r2SCAN-D4/SMD//B3LYP-D4 gives the aqueous cleavage of the Ge-O bond of GeH(GeH3)2-OH (a cluster model of germanium) by F⁻ (3 further explicit waters, etchant at 1 mol/L, associative path) (remark: this method missed its lab check) a log10 of the Eyring rate per bond in s⁻¹ (25 °C, 1 mol/L of etchant) of -0.5.

ωB97M-V/C-PCM//B3LYP-D4 gives the aqueous cleavage of the In-P bond of In(OH)2(H2O)-PH2 (a cluster model of InP) by water (6 further explicit waters, in pure water, hydrolysis) (remark: this method missed its lab check; the change with temperature is unreliable; the metal has fewer neighbors than in many solids, so may react far more easily than its film; the metal may hold too few waters; ωB97M-V's barriers on metals are below measured ones) a log10 of the Eyring rate per bond in s⁻¹ (80 °C, in pure water) of -3.4 and a log10 of the Eyring rate per bond in s⁻¹ (160 °C, in pure water) of -0.3.

ωB97M-V/C-PCM//B3LYP-D4 gives the aqueous cleavage of the Si-N bond of Si(NH2)2(OH)-NHSiH3 (a cluster model of silicon nitride) by H3PO4 (6 further explicit waters, etchant at 1 mol/L, associative path) (remark: this method missed its lab check; the change with temperature is unreliable; probably overstates the barrier, as another protonated group would leave first; another path, with a much lower barrier, may be taken instead; ωB97M-V's Si-N barriers are far below those from measured etch rates) a log10 of the Eyring rate per bond in s⁻¹ (80 °C, 1 mol/L of etchant) of 7.3 and a log10 of the Eyring rate per bond in s⁻¹ (160 °C, 1 mol/L of etchant) of 6.6.

ωB97M-V/C-PCM//B3LYP-D4 gives the aqueous cleavage of the Ga-O bond of Ga(OH)2(H2O)-OIn(OH)2(H2O) (a cluster model of an oxide of In, Ga, Zn or Sn, such as IGZO or ITO) by H2O2 (keeping its O-O bond) (3 further explicit waters, etchant at 1 mol/L, a path on which the metal first binds the new group) (remark: this method missed its lab check; the change with temperature is unreliable; the metal has fewer neighbors than in many solids, so may react far more easily than its film; the metal may hold too few waters; ωB97M-V's barriers on metals are below measured ones; forms with a further bridge, which can be much lower, were left out) a log10 of the Eyring rate per bond in s⁻¹ (80 °C, 1 mol/L of etchant) of 5.7.

r2SCAN-D4/SMD//B3LYP-D4 gives the aqueous cleavage of the Si-As bond of SiH2(OH)-AsH2 (a cluster model of arsenic-doped silicon) by water (helped by H3PO4) (3 further explicit waters, etchant at 1 mol/L, direct path with no adduct) (remark: this method missed its lab check; the change with temperature is unreliable) a log10 of the Eyring rate per bond in s⁻¹ (80 °C, 1 mol/L of etchant) of 1.6 and a log10 of the Eyring rate per bond in s⁻¹ (160 °C, 1 mol/L of etchant) of 2.0.

r2SCAN-D4/SMD//B3LYP-D4 predicts that the aqueous oxidation of the Ge-Ge bond of Ge(OH)F2-GeH3 (a cluster model of germanium) by HO2⁻ (3 further explicit waters, etchant at 1 mol/L, multistep oxidation) (remark: this method missed its lab check; the change with temperature is unreliable; B3LYP-D4 and ωB97M-V disagree, so the saddle may be misplaced; ωB97M-V's barriers for Ge and SiGe are far above those from measured etch rates) has a log10 of the Eyring rate per bond in s⁻¹ (80 °C, 1 mol/L of etchant) of 2.6.

ωB97M-V/C-PCM//B3LYP-D4 predicts that H₃O⁺-assisted hydrolysis of In(OH)₂(H₂O)–PH₂ (a cluster mimicking InP) at the In–P bond in water (2 further explicit waters, etchant at 1 mol/L, hydrolysis) (remark: this method missed its lab check; the change with temperature is unreliable; the metal has fewer neighbors than in many solids, so may react far more easily than its film; the metal may hold too few waters; ωB97M-V's barriers on metals are below measured ones) has a log10 of the Eyring rate per bond in s⁻¹ (80 °C, 1 mol/L of etchant) of -1.6 and a log10 of the Eyring rate per bond in s⁻¹ (160 °C, 1 mol/L of etchant) of 1.0.

LC-ωPBE-D3(BJ)/SMD//B3LYP-D4 predicts that aqueous-phase oxidation of the Si-Si bond of SiH₃-SiH₃ (Si cluster model) by H₂O₂ (4 further explicit waters, etchant at 1 mol/L, multistep oxidation) (remark: this method missed its lab check; the change with temperature is unreliable) has a log10 of the Eyring rate per bond in s⁻¹ (80 °C, 1 mol/L of etchant) of -10.0.

LC-ωPBE-D3(BJ)/SMD//B3LYP-D4 gives water-induced Si–O bond scission in aqueous Si(OSiH₃)(OH)₂-OH (a molecular model of SiO₂) (3 further explicit waters, in pure water, associative path) (remark: this method missed its lab check; the change with temperature is unreliable) a log10 of the Eyring rate per bond in s⁻¹ (80 °C, in pure water) of -1.2 and a log10 of the Eyring rate per bond in s⁻¹ (160 °C, in pure water) of -0.4.

ωB97M-V/C-PCM//B3LYP-D4 predicts that the aqueous oxidation of the Si-Sb bond of SiH2(OH)-SbH2 (a cluster model of antimony-doped silicon) by HO2⁻ (3 further explicit waters, etchant at 1 mol/L, multistep oxidation) (remark: this method missed its lab check; the change with temperature is unreliable) has a log10 of the Eyring rate per bond in s⁻¹ (80 °C, 1 mol/L of etchant) of 4.5.

LC-ωPBE-D3(BJ)/SMD//B3LYP-D4 predicts that F⁻ attack on a Si(GeH₃)₃-OH cluster representing SiGe with Si–O bond rupture in aqueous medium (3 further explicit waters, etchant at 1 mol/L, associative path) (remark: this method missed its lab check; the change with temperature is unreliable) has a log10 of the Eyring rate per bond in s⁻¹ (80 °C, 1 mol/L of etchant) of -2.7.

ωB97M-V/C-PCM//B3LYP-D4 predicts that the aqueous cleavage of the Hf-O bond of Hf(OH)3-OHf(OH)3 (a cluster model of HfO2) by HF (2 further explicit waters, etchant at 1 mol/L, a path on which the metal first binds the new group) (remark: this method missed its lab check; the change with temperature is unreliable; the metal has fewer neighbors than in many solids, so may react far more easily than its film; the metal may hold too few waters; ωB97M-V's barriers on metals are below measured ones; forms with a further bridge, which can be much lower, were left out) has a log10 of the Eyring rate per bond in s⁻¹ (80 °C, 1 mol/L of etchant) of 1.1.

r2SCAN-D4/SMD//B3LYP-D4 predicts that the aqueous cleavage of the Si-H bond of Si(OH)-H on an edge of a ten-atom cage cut from silicon and capped with H, as on a (100) face (a cluster model of silicon) by water (helped by NH3) (3 further explicit waters, etchant at 1 mol/L, associative path) (remark: this method missed its lab check; the change with temperature is unreliable; rough, as its top isn't a saddle) has a log10 of the Eyring rate per bond in s⁻¹ (80 °C, 1 mol/L of etchant) of 1.0.

PBE0-D3(BJ)/SMD//B3LYP-D4 predicts that the aqueous cleavage of the Si-Si bond of SiF3-SiH2CH3 (a cluster model of carbon-doped silicon) by water (3 further explicit waters, in pure water, associative path) (remark: this method missed its lab check; the change with temperature is unreliable; a lower path may exist) has a log10 of the Eyring rate per bond in s⁻¹ (80 °C, in pure water) of -7.4 and a log10 of the Eyring rate per bond in s⁻¹ (160 °C, in pure water) of -5.2.

r2SCAN-D4/SMD//B3LYP-D4 predicts that the cleavage of the Si–O bond by HF in water for the SiF₃-OSi(OH)₃ cluster model of SiO₂ (1 further explicit water, etchant at 1 mol/L, associative path) (remark: this method missed its lab check; the change with temperature is unreliable; rough, as its top isn't a saddle) has a log10 of the Eyring rate per bond in s⁻¹ (80 °C, 1 mol/L of etchant) of 6.8.

r2SCAN-D4/SMD//B3LYP-D4 gives the aqueous cleavage of the Si-Si bond of SiF-Si at a corner of a ten-atom cage cut from silicon and capped with H, as on a (111) face (a cluster model of silicon) by water (helped by NH3) (3 further explicit waters, etchant at 1 mol/L, associative path) (remark: this method missed its lab check; the change with temperature is unreliable) a log10 of the Eyring rate per bond in s⁻¹ (80 °C, 1 mol/L of etchant) of 4.7.

ωB97M-V/C-PCM//B3LYP-D4 predicts that aqueous-phase scission of the tantalum–oxygen bond in TaO(OH)₂-OTaO(OH)₂ (a molecular model for Ta₂O₅) by the OH⁻ ion (2 further explicit waters, etchant at 1 mol/L, hydrolysis) (remark: this method missed its lab check; the change with temperature is unreliable; rough, as its top isn't a saddle; the metal has fewer neighbors than in many solids, so may react far more easily than its film; the metal may hold too few waters; ωB97M-V's barriers on metals are below measured ones; forms with a further bridge, which can be much lower, were left out) has a log10 of the Eyring rate per bond in s⁻¹ (80 °C, 1 mol/L of etchant) of 3.2.

ωB97M-V/C-PCM//B3LYP-D4 predicts that the Si-Si bond oxidation of SiF₃-Si(SiH₃)₂GeH₃ (SiGe cluster model) by HO₂⁻ in aqueous solution (3 further explicit waters, etchant at 1 mol/L, multistep oxidation) (remark: this method missed its lab check; the change with temperature is unreliable) has a log10 of the Eyring rate per bond in s⁻¹ (80 °C, 1 mol/L of etchant) of 7.3.

r2SCAN-D4/SMD//B3LYP-D4 gives breaking of the Si-Si bond in SiH₂(NH₂)-SiH₃ by HF in water (silicon-rich nitride modelled as a cluster) (3 further explicit waters, etchant at 1 mol/L, associative path) (remark: this method missed its lab check; the change with temperature is unreliable; probably overstates the barrier, as another protonated group would leave first) a log10 of the Eyring rate per bond in s⁻¹ (80 °C, 1 mol/L of etchant) of 0.6.

LC-ωPBE-D3(BJ)/SMD//B3LYP-D4 gives aqueous Ge–H bond cleavage in GeH₃-H by H2O with the assistance of NH₃ (3 further explicit waters, etchant at 1 mol/L, direct path with no adduct) (remark: this method missed its lab check; the change with temperature is unreliable; ωB97M-V's barriers for Ge and SiGe are far above those from measured etch rates) a log10 of the Eyring rate per bond in s⁻¹ (80 °C, 1 mol/L of etchant) of -10.6.

LC-ωPBE-D3(BJ)/SMD//B3LYP-D4 gives the cleavage of the W–O bond by HF in water for the WO₂(OH)-OWO₂OH cluster model of WO₃ (no further explicit waters, etchant at 1 mol/L, a path on which the metal first binds the new group) (remark: this method missed its lab check; the change with temperature is unreliable; the metal has fewer neighbors than in many solids, so may react far more easily than its film; the metal may hold too few waters; ωB97M-V's barriers on metals are below measured ones; forms with a further bridge, which can be much lower, were left out) a log10 of the Eyring rate per bond in s⁻¹ (80 °C, 1 mol/L of etchant) of 5.9.

DLPNO-CCSD(T)/CBS//B3LYP-D4 plus ωB97M-V/SMD solvation gives Si–Si acid hydrolysis of Si(SiH₃)₂F-SiH₃ (silicon cluster model, aqueous, with H₃O⁺) (3 further explicit waters, etchant at 1 mol/L, associative path) (remark: this method missed its lab check; the change with temperature is unreliable; probably too high, as the hydronium must stay beside the bond) a log10 of the Eyring rate per bond in s⁻¹ (80 °C, 1 mol/L of etchant) of -16.2 and a log10 of the Eyring rate per bond in s⁻¹ (160 °C, 1 mol/L of etchant) of -12.8.

LC-ωPBE-D3(BJ)/SMD//B3LYP-D4 gives the aqueous cleavage of the Si-N bond of SiF3-NHSiH3 (a cluster model of silicon nitride) by water (6 further explicit waters, in pure water, associative path) (remark: this method missed its lab check; the change with temperature is unreliable; rough, as its top isn't a saddle; ωB97M-V's Si-N barriers are far below those from measured etch rates) a log10 of the Eyring rate per bond in s⁻¹ (80 °C, in pure water) of 7.6 and a log10 of the Eyring rate per bond in s⁻¹ (160 °C, in pure water) of 7.2.

LC-ωPBE-D3(BJ)/SMD//B3LYP-D4 predicts that Si–O bond cleavage in SiF₃-OSiH₃ (a cluster model of SiO₂) by H₃PO₄ together with H₃O⁺ in aqueous solution (3 further explicit waters, etchant at 1 mol/L, its parts already together, associative path) (remark: this method missed its lab check; the change with temperature is unreliable; rough, as its top isn't a saddle) has a log10 of the Eyring rate per bond in s⁻¹ (80 °C, 1 mol/L of preassociated etchant) of 2.6 and a log10 of the Eyring rate per bond in s⁻¹ (160 °C, 1 mol/L of preassociated etchant) of 2.6.